Computed values

[PBEsol] In3Al5P6Sb2 [Cm], V_Al^{0} defect (site 5 of 5), periodic cell with 48 atoms: DOS near E_F (about ±0.4 eV) = 0.193 states/eV per atom
[PBEsol] BaMgAl3 [I-4m2], Li_Mg defect, 1 out of 9: DOS near E_F (about ±0.4 eV) = 0.399 states/eV per atom
[TASK] Ti5In [Amm2]: DOS near E_F (about ±0.4 eV) = 1.044 states/eV per atom
[r²SCAN] Ag3CuIn3 [P6_3/mmc] (remark: doubtful): DOS near E_F (about ±0.4 eV) = 0.315 states/eV per atom
[SOGGA11] MoW2O8 [Amm2], Nb substituting for W (7-fold site), 1 in 6: DOS near E_F (about ±0.4 eV) = 0.222 states/eV per atom
[LDA] Ti3Al7 [P-1], neutral Al-on-Ti antisite (next to 10 Al and 2 Ti), 30-atom cell: DOS near E_F (about ±0.4 eV) = 0.474 states/eV per atom
[OFR2] Cu2C3S3 [P-1]: DOS near E_F (about ±0.4 eV) = 0.224 states/eV per atom
[r2SCAN+D3(BJ)] NbFeSe2 [P21/c]: DOS near E_F (about ±0.4 eV) = 0.369 states/eV per atom, electron spin polarization in an energy window around E_F = -14.24 %, largest on-site spin moment = 2.568 Bohr magnetons
[PBEsol] La2Zn4SnGe3 [P-4m2], V_Zn^{0} defect (site 3 of 3), periodic cell with 30 atoms: DOS near E_F (about ±0.4 eV) = 0.340 states/eV per atom
[HSE06] Zr2TaMoC4 [P1], H_i^{0} defect, periodic cell with 32 atoms: DOS near E_F (about ±0.4 eV) = 0.233 states/eV per atom
[PBEsol] ZrPd4Zn5 [P4/mmm], neutral Zr vacancy, 40-atom cell: DOS near E_F (about ±0.4 eV) = 0.458 states/eV per atom
[HSE06+D3(BJ)] GaB3N2P2 [Cm], Si_Ga defect (3-fold site), 1 out of 4: DOS near E_F (about ±0.4 eV) = 0.100 states/eV per atom